Formula & Symmetry & System & Method & Remark & Volume [Å^3/atom] \\
\hline
VCr3Se3S3 & P1 & - & r2SCAN+rVV10 & not the ground state & 18.7 \\
C2N2 & #61 & - & r2SCAN+D3(BJ) & - & 16.3 \\
ordered HgS0.75Se0.25 & #139 & - & PET-MAD-S 1.6 (machine-learned potential) & - & 21.9 \\
AlAg2 & #63 & - & PET-OMAD-S (machine-learned potential) & - & 16.0 \\
ordered Sr0.25Ca0.75S & #123 & +0.75% uniaxial strain along [110] & HSE06 & - & 24.4 \\
SnIn2Cu2 & #164 & - & GAM & doubtful: it relaxed to a cell whose proportions differ from the given one's by over 8% & 21.6 \\
ordered Al0.5Ga0.5O & #9 & - & r2SCAN+D3(BJ)-ATM & - & 14.9 \\
LiAlSn2O6 & R3 & - & r2SCAN-L & - & 10.6 \\